Calculated properties

Q: What does HSE06+D3 give for C8H20Cu2I2N4S4 in P-1 (-0.75% biaxial strain in the (010) plane)?
A: The longest N–neighbour distance in the first coordination sphere is 1.017 Å.

Task: estimate the sX-LDA result for tetragonal HfPtO4 in I41md.
Answer: calculated band gap 2.78 eV

Q: What does HSE06 hybrid DFT give for orthorhombic Ba2SrY3Ag3Sn3 in Imm2 (-2% (100) biaxial strain)?
A: The calculated band gap is 0.00 eV.

Task: estimate the DFT (PBEsol) result for Ti2Ag5 in I4/mmm.
Answer: calculated band gap 0.00 eV

Task: estimate the EAM (force field) result for tetragonal TaAu2Cu in P4/mmm (remark: doubtful: it relaxed to a cell whose proportions differ from the given one's by over 8%; without LO-TO splitting).
Answer: highest-frequency Γ mode without LO–TO splitting 168 cm⁻¹

Q: What does r2SCAN+rVV10 give for orthorhombic Ti2NbCo8Al in Fmmm (biaxially strained by +2% in the (001) plane, cell otherwise fixed)?
A: The DOS within ~0.4 eV of EF is 0.930 states/eV per atom.

Q: What does AM05 give for Mg2ScMoO6 in C2/m?
A: The magnetization M is 0.10 μB/atom.

Task: estimate the HSE06 hybrid DFT result for TaTi4S6Se4 in P3m1 (remark: doubtful: it includes the strain energy of another functional's geometry).
Answer: formation energy per atom -1.30 eV per atom

Q: What does WC give for tetragonal ordered Ni3Sn0.25Si0.75 in P4/mmm?
A: The DOS within ~0.4 eV of EF is 0.660 states/eV per atom.

Q: What does DFT-LDA give for trigonal ZrNbC in P-3m1?
A: The DOS within ~0.4 eV of EF is 0.760 states/eV per atom.

Q: What does mBEEF give for Zr5MoSi4 in P4/m (remark: doubtful: it includes the strain energy of another functional's geometry)?
A: The formation energy per atom is -0.82 eV per atom.

Q: What does optB88-vdW give for trigonal B4NP2As in P3m1?
A: The cell volume per atom is 11.0 Å³ per atom.